Computed values

According to r²SCAN, Sr2RhO4 (space group I41/acd) (at 600 K) has a frequency at which the normalised accumulated lattice thermal conductivity for 100 nm crystallites reaches 50% of 69 cm-1 and a frequency at which the normalised accumulated lattice thermal conductivity for 100 nm crystallites reaches 90% of 323 cm-1. At the r2SCAN+U level, Sr2FeNbO6 (space group P21/c) (at 300 K) shows a frequency at which the normalised accumulated lattice thermal conductivity for 100 nm crystallites reaches 50% of 142 cm-1 and a frequency at which the normalised accumulated lattice thermal conductivity for 100 nm crystallites reaches 90% of 336 cm-1. At the r²SCAN level, Sc11Ge10 (scandium germanide) (space group No. 139) (temperature: 600 K) shows a frequency at which the normalised accumulated lattice thermal conductivity for 100 nm crystallites reaches 50% of 53 cm-1 and a frequency at which the normalised accumulated lattice thermal conductivity for 100 nm crystallites reaches 90% of 143 cm-1. At the r²SCAN level, NiIn2S4 (nickel indium sulfide) (space group No. 74) (temperature: 300 K) shows a frequency at which the normalised accumulated lattice thermal conductivity for 100 nm crystallites reaches 50% of 55 cm-1 and a frequency at which the normalised accumulated lattice thermal conductivity for 100 nm crystallites reaches 90% of 146 cm-1. According to r2SCAN+rVV10, NaTbSe2 (sodium terbium selenide) (space group No. 166) (temperature: 300 K) has a frequency at which the normalised accumulated lattice thermal conductivity for 100 nm crystallites reaches 50% of 71 cm-1 and a frequency at which the normalised accumulated lattice thermal conductivity for 100 nm crystallites reaches 90% of 144 cm-1. According to r2SCAN+rVV10, ZrSnSe4 (space group Imm2) (at 300 K) has a frequency at which the normalised accumulated lattice thermal conductivity for 100 nm crystallites reaches 50% of 46 cm-1 and a frequency at which the normalised accumulated lattice thermal conductivity for 100 nm crystallites reaches 90% of 88 cm-1. According to r²SCAN, Ca2SiS4 (space group Pnma) (at 300 K) has a frequency at which the normalised accumulated lattice thermal conductivity for 100 nm crystallites reaches 50% of 68 cm-1 and a frequency at which the normalised accumulated lattice thermal conductivity for 100 nm crystallites reaches 90% of 168 cm-1. According to r2SCAN+rVV10, Ca2ZnSb2 (calcium zinc antimonide) (space group No. 72) (temperature: 300 K) has a frequency at which the normalised accumulated lattice thermal conductivity for 100 nm crystallites reaches 50% of 43 cm-1 and a frequency at which the normalised accumulated lattice thermal conductivity for 100 nm crystallites reaches 90% of 137 cm-1. According to r²SCAN, Cu2ZnSiSe3S (space group Cm) (at 300 K) has a frequency at which the normalised accumulated lattice thermal conductivity for 100 nm crystallites reaches 50% of 46 cm-1 and a frequency at which the normalised accumulated lattice thermal conductivity for 100 nm crystallites reaches 90% of 89 cm-1. According to r²SCAN, LaNiIO6 (space group P312) (at 600 K) has a frequency at which the normalised accumulated lattice thermal conductivity for 100 nm crystallites reaches 50% of 72 cm-1 and a frequency at which the normalised accumulated lattice thermal conductivity for 100 nm crystallites reaches 90% of 248 cm-1. According to r²SCAN, Cu2ScO4 (copper scandium oxide) (space group No. 15) (temperature: 600 K) has a frequency at which the normalised accumulated lattice thermal conductivity for 100 nm crystallites reaches 50% of 108 cm-1 and a frequency at which the normalised accumulated lattice thermal conductivity for 100 nm crystallites reaches 90% of 261 cm-1. According to r²SCAN, BaMnSi2S6 (space group C2/c) (at 300 K) has a frequency at which the normalised accumulated lattice thermal conductivity for 100 nm crystallites reaches 50% of 54 cm-1 and a frequency at which the normalised accumulated lattice thermal conductivity for 100 nm crystallites reaches 90% of 411 cm-1. According to r2SCAN+U+rVV10, NiCo3O8 (space group R-3m) (at 600 K) has a frequency at which the normalised accumulated lattice thermal conductivity for 100 nm crystallites reaches 50% of 166 cm-1 and a frequency at which the normalised accumulated lattice thermal conductivity for 100 nm crystallites reaches 90% of 365 cm-1. At the r2SCAN+U level, CaLaCrTiO6 (space group Pc) (at 300 K) shows a frequency at which the normalised accumulated lattice thermal conductivity for 100 nm crystallites reaches 50% of 77 cm-1 and a frequency at which the normalised accumulated lattice thermal conductivity for 100 nm crystallites reaches 90% of 353 cm-1. At the r²SCAN level, GdPtSb (gadolinium platinum antimonide) (space group No. 216) (temperature: 600 K) shows a frequency at which the normalised accumulated lattice thermal conductivity for 100 nm crystallites reaches 50% of 58 cm-1 and a frequency at which the normalised accumulated lattice thermal conductivity for 100 nm crystallites reaches 90% of 143 cm-1. At the r²SCAN level, CaCN2 (space group No. 166) (temperature: 300 K) shows a frequency at which the normalised accumulated lattice thermal conductivity for 100 nm crystallites reaches 50% of 130 cm-1 and a frequency at which the normalised accumulated lattice thermal conductivity for 100 nm crystallites reaches 90% of 236 cm-1. According to r²SCAN, intermetallic Zr2Pt2GaBi (space group No. 122) (temperature: 300 K) has a frequency at which the normalised accumulated lattice thermal conductivity for 100 nm crystallites reaches 50% of 59 cm-1 and a frequency at which the normalised accumulated lattice thermal conductivity for 100 nm crystallites reaches 90% of 119 cm-1. According to r²SCAN, Cu2HgSiSe2S2 (space group No. 5) (temperature: 300 K) has a frequency at which the normalised accumulated lattice thermal conductivity for 100 nm crystallites reaches 50% of 33 cm-1 and a frequency at which the normalised accumulated lattice thermal conductivity for 100 nm crystallites reaches 90% of 88 cm-1. According to r2SCAN+rVV10, ScSiSe3 (space group No. 148) (temperature: 300 K) has a frequency at which the normalised accumulated lattice thermal conductivity for 100 nm crystallites reaches 50% of 57 cm-1 and a frequency at which the normalised accumulated lattice thermal conductivity for 100 nm crystallites reaches 90% of 123 cm-1. At the r2SCAN+U level, Rb2CoF4 (space group I4/mmm) (at 300 K) shows a frequency at which the normalised accumulated lattice thermal conductivity for 100 nm crystallites reaches 50% of 58 cm-1 and a frequency at which the normalised accumulated lattice thermal conductivity for 100 nm crystallites reaches 90% of 258 cm-1. At the r2SCAN+rVV10 level, cubic CsK2Sb (temperature: 300 K) shows a frequency at which the normalised accumulated lattice thermal conductivity for 100 nm crystallites reaches 50% of 35 cm-1 and a frequency at which the normalised accumulated lattice thermal conductivity for 100 nm crystallites reaches 90% of 107 cm-1. At the r2SCAN+U level, FeIn2TeO8 (space group No. 65) (temperature: 300 K) shows a frequency at which the normalised accumulated lattice thermal conductivity for 100 nm crystallites reaches 50% of 109 cm-1 and a frequency at which the normalised accumulated lattice thermal conductivity for 100 nm crystallites reaches 90% of 242 cm-1. According to r²SCAN, AgMgF6 (space group P-1) (at 300 K) has a frequency at which the normalised accumulated lattice thermal conductivity for 100 nm crystallites reaches 50% of 72 cm-1 and a frequency at which the normalised accumulated lattice thermal conductivity for 100 nm crystallites reaches 90% of 220 cm-1. At the r²SCAN level, ZnSiAs2 (space group No. 160) (temperature: 300 K) shows a frequency at which the normalised accumulated lattice thermal conductivity for 100 nm crystallites reaches 50% of 74 cm-1 and a frequency at which the normalised accumulated lattice thermal conductivity for 100 nm crystallites reaches 90% of 149 cm-1. According to r²SCAN, CuMnGaSe3 (copper manganese gallium selenide) (space group No. 8) (temperature: 300 K) has a frequency at which the normalised accumulated lattice thermal conductivity for 100 nm crystallites reaches 50% of 46 cm-1 and a frequency at which the normalised accumulated lattice thermal conductivity for 100 nm crystallites reaches 90% of 105 cm-1. According to r²SCAN, YMoN3 (space group Ama2) (at 600 K) has a frequency at which the normalised accumulated lattice thermal conductivity for 100 nm crystallites reaches 50% of 90 cm-1 and a frequency at which the normalised accumulated lattice thermal conductivity for 100 nm crystallites reaches 90% of 395 cm-1. According to r²SCAN, FeAs2 (iron arsenide) (space group No. 58) (temperature: 300 K) has a frequency at which the normalised accumulated lattice thermal conductivity for 100 nm crystallites reaches 50% of 162 cm-1 and a frequency at which the normalised accumulated lattice thermal conductivity for 100 nm crystallites reaches 90% of 242 cm-1. According to r²SCAN, BaSrGa4O8 (barium strontium gallium oxide) (space group No. 44) (temperature: 600 K) has a frequency at which the normalised accumulated lattice thermal conductivity for 100 nm crystallites reaches 50% of 52 cm-1 and a frequency at which the normalised accumulated lattice thermal conductivity for 100 nm crystallites reaches 90% of 283 cm-1. At the r²SCAN level, BaCaSi (barium calcium silicide) (space group No. 62) (temperature: 600 K) shows a frequency at which the normalised accumulated lattice thermal conductivity for 100 nm crystallites reaches 50% of 39 cm-1 and a frequency at which the normalised accumulated lattice thermal conductivity for 100 nm crystallites reaches 90% of 155 cm-1. At the r²SCAN level, Mn2Ru(CN)6 (space group P-31m) (at 300 K) shows a frequency at which the normalised accumulated lattice thermal conductivity for 100 nm crystallites reaches 50% of 66 cm-1 and a frequency at which the normalised accumulated lattice thermal conductivity for 100 nm crystallites reaches 90% of 156 cm-1. At the r2SCAN+rVV10 level, BaGa2Te2S2 (space group No. 66) (temperature: 600 K) shows a frequency at which the normalised accumulated lattice thermal conductivity for 100 nm crystallites reaches 50% of 42 cm-1 and a frequency at which the normalised accumulated lattice thermal conductivity for 100 nm crystallites reaches 90% of 174 cm-1. According to r²SCAN, NiCr3S6 (space group R-3) (at 600 K) has a frequency at which the normalised accumulated lattice thermal conductivity for 100 nm crystallites reaches 50% of 74 cm-1 and a frequency at which the normalised accumulated lattice thermal conductivity for 100 nm crystallites reaches 90% of 150 cm-1.